DFT results

N on O's site with added H near the interface of amorphous Al2O3 on ZnO(11-20), in the ZnO, 2.3 Å away from interface 1 / TASK (remark: one site in one model; one charge is only metastable; the passivant doesn't stay bonded at the defect; the same calculation in HSE06 missed its lab check) / transition level above valence band of ZnO (+3/+2) -0.23 eV / transition level above valence band of ZnO (+2/+1) -0.28 eV